[TM] YZr3Al8 (P3m1) (remark: doubtful: it includes the strain energy of another functional's geometry): formation enthalpy = -0.55 eV atom⁻¹